{"formula": "the product complex of the gas-phase ligand exchange Ru(CH3)Cl3 + Al(CH3)3 → Ru(CH3)2Cl2 + Al(CH3)2Cl", "case": "singlet", "xc": "ωB97M-V//ωB97X-D3(BJ)", "remark": "not checked against measurements; a ground state's spin is unsure", "relative enthalpy at 298 K (vs. separated reactants) [kJ/mol]": -210.3}
{"formula": "atomic C on the Al-terminated γ-TiAl(110) surface", "case": "indices of the four-atom cell, 1.5 C atoms/nm², most stable site", "xc": "rev-vdW-DF2", "largest shift in a host atom's position [Å]": 0.11, "energy cost of distorting the host lattice [eV]": 0.14}
{"formula": "bare Ta(110)", "case": "surface Ta atom (bonded to H and 10 Ta; level with the adsorbate-free surface's top heavy atom; one of 4 alike) beside reacted SiH4 (split into SiH (on Ta) and 3 × H (on Ta)), coverage 0.81 per nm²", "xc": "PBEsol ΔSCF on r2SCAN+rVV10 geometries", "remark": "its lab check passed, but had no case like this; other products may be lower", "Ta 4f7/2 core-level binding energy relative to EF (calibrated against one experimental peak) [eV]": 21.86, "XPS chemical shift of Ta 4f7/2 from the substrate component [eV]": 0.30}
{"formula": "monoclinic ZrO2", "case": "F(O)–F(O), charge +1, spin 1/2, on the O site with 3 Zr at a mean 2.09 Å and the O site with 3 Zr at a mean 2.09 Å, about C1 symmetry, nucleus: Zr with 7 O at 2.05 to 2.25 Å, 3.34 Å from the atom with the most spin", "xc": "PBEsol on HSE06 geometries", "remark": "hardly checked against measurements for such a metal; much of the isotropic part may be the PAW potential's error; the isotropic part is numerically unsure by about 3 MHz; the orbital term is left out, and may be large; the isotropic part lacks core polarization", "⁹¹Zr Fermi contact term A_iso [MHz]": -4.94}
{"formula": "HfSiO4", "sg": "I41/amd", "case": "P on Si's site next to Si on Hf's site, charge +1, Cs symmetry, local vibrational mode: the 2nd highest of 2", "xc": "HSE06 at r2SCAN's lattice", "remark": "its lab check passed, but had no case like this; the structure may be metastable in r2SCAN; may lie within the host's longitudinal optical band", "harm. freq. [cm^-1]": 1152}
{"formula": "zinc-blende GaAs", "case": "V(Ga)–H(i), charge -2, C3v symmetry, atom: the defect's H, with 1 As as neighbours", "xc": "r2SCAN", "largest principal self-force constant with all other atoms frozen [eV/Å²]": 17.2, "self-force constant along the middle principal axis with the rest of the lattice frozen [eV/Å²]": 1.01, "on-site force constant along the softest direction (all other atoms fixed) [eV/Å²]": 1.00, "ΔZPE (H − D, harmonic approximation) [meV]": 57}
{"formula": "Si-Si bond-breaking attack of HF2⁻(aq) on the Si(SiH3)(OH)2-SiH3 cluster model of silicon", "case": "etchant at 1 mol/L, no additional explicit waters, associative path", "xc": "r2SCAN-D4/SMD//B3LYP-D4", "remark": "this method missed its lab check; with so few waters the barrier may be far off", "ΔG‡ at 25 °C (maximum rise in G from the reactants or any prior minimum) [kJ/mol]": 45.0, "decadic logarithm of the Eyring–Polanyi rate per bond in s⁻¹ at 25 °C with etchant at 1 mol dm⁻³": 4.9}
{"formula": "adsorbed CH3OH on Ru(10-15) (cyclopentadienyl precoverage 1.8 nm⁻²)", "case": "simulation cell of 1.69 nm² in the surface plane", "xc": "rev-vdW-DF2", "net QTAIM charge on the adsorbate [e]": -0.03, "Δφ on adsorption [eV]": -0.12, "highest harmonic vibrational frequency of the adsorbate [cm^-1]": 3185}